Simulation summary

Within LDA, CaY2O2(100) surface (#139) (7.8 Å thin film) (remark: doubtful: it includes the strain energy of another functional's geometry) is found to have a surface formation energy of 0.89 J/m². Within HSE06, the (110) surface of ZrAg2In (P4mm) (9.0 Å film) (remark: doubtful: it includes the strain energy of another functional's geometry) is found to have a surface formation energy of 1.16 J/m². Within r2SCAN+SOC, Ta3Al2(100) surface (#127) (10.4 Å thin film) (remark: doubtful: it includes the strain energy of another functional's geometry) is found to have a surface formation energy of 2.90 J/m². AgCuTl2Cl6(100) surface (#139) (10.3 Å thin film) was studied in LDA (remark: doubtful: it includes the strain energy of another functional's geometry), where its surface formation energy equals 0.33 J/m². Sc4ZrRh5(101) surface (#123) (12.4 Å thin film) was studied in MACE-MPA-0 (machine-learned potential), where its surface formation energy equals 1.87 J/m². YSc2Al(110) surface (#99) (7.0 Å thin film) was studied in LDA (remark: doubtful: it includes the strain energy of another functional's geometry), where its surface formation energy equals 1.34 J/m². Hf2Co3Ge(10-10) surface (#194) (12.9 Å thin film) was studied in MACE-MPA-0 (machine-learned potential), where its surface formation energy equals 2.30 J/m². The (110) surface of SrTiF6 (Fm-3m) (9.1 Å film) was studied in HSE06, where its surface formation energy equals 0.52 J/m². Within r2SCAN, YAgCuIn(110) surface (#216) (9.5 Å thin film) is found to have a surface formation energy of 1.20 J/m². Within PBEsol, the (10-10) surface of TlNO2 (P3121) (11.1 Å film) is found to have a surface formation energy of 0.10 J/m². Within PET-OMAD-S (machine-learned potential), the (001) surface of Au2Pd3Sn2 (C2/m) (13.1 Å film) is found to have a surface formation energy of 0.98 J/m². HfNb2MoC4(010) surface (#12) (6.3 Å thin film) was studied in HSE12s (remark: doubtful: it includes the strain energy of another functional's geometry), where its surface formation energy equals 3.21 J/m².